PBEsol+D3 predicts that CsBe4As3 in P4/mmm (+1.5% uniaxial strain along [001]) has a directionally averaged hole effective mass (harmonic mean) of 0.241 m_0, a total energy per atom referenced to zero strain of 0.873 meV per atom and a uniaxial stress (+ tensile, − compressive) of 1.040 GPa. DFT (r2SCAN) gives BaSrLaBiO6 in Cm (on the lattice of BaSrLaTaO6) (remark: doubtful) a directionally averaged hole effective mass (harmonic mean) of 1.146 m_0. rSCAN gives trigonal Mg2Al2S3Te2 in P-3m1, No. 164 a directionally averaged hole effective mass (harmonic mean) of 0.370 m_0. DFT-PBEsol gives orthorhombic Bi2Se3 in Pnma (+1.5% shear strain between [010] and [001]) (remark: doubtful) a directionally averaged hole effective mass (harmonic mean) of 0.312 m_0. Experiment gives unstrained Bi2Se3 (R-3m) a hole mass of 0.12 m_e. DFT (r2SCAN) gives Mg3Al2SiO8 in Cm (+0.5% biaxial strain in the (010) plane) a directionally averaged hole effective mass (harmonic mean) of 3.460 m_0, a total energy per atom referenced to zero strain of 0.348 meV per atom and a half-trace of the in-plane stress tensor (compression negative) of 1.451 GPa. DFT (LDA) gives rhombohedral Ti2PtNiSi2 in R3m, No. 160 a directionally averaged hole effective mass (harmonic mean) of 1.258 m_0. HLE16 predicts that tetragonal AgAuZnSiS4 in I-4, No. 82 has a directionally averaged hole effective mass (harmonic mean) of 1.335 m_0. r2SCAN+D4 gives tetragonal CH4N2Se in P-42_1m, No. 113 (+2% biaxial strain in the (001) plane) a directionally averaged hole effective mass (harmonic mean) of 2.373 m_0. DFT (r2SCAN) predicts that InGaS3 in P61 (-4.5% uniaxial strain along [0001]) has a directionally averaged hole effective mass (harmonic mean) of 1.588 m_0, a total energy per atom referenced to zero strain of 9.141 meV per atom and a uniaxial stress (+ tensile, − compressive) of -2.693 GPa. DFT (r2SCAN) predicts that tetragonal KAlSe2 in I4/mcm, No. 140 (+2.4% biaxial strain in the (001) plane) has a directionally averaged hole effective mass (harmonic mean) of 1.314 m_0, a median optical excitation energy of 6.637 eV, a total energy per atom referenced to zero strain of 4.944 meV per atom and a half-trace of the in-plane stress tensor (compression negative) of 1.243 GPa. WC predicts that orthorhombic BaZn2O3 in Immm, No. 71 has a directionally averaged hole effective mass (harmonic mean) of 0.873 m_0. vdW-DF-cx predicts that YAsO4 in P21/c has a directionally averaged hole effective mass (harmonic mean) of 1.338 m_0.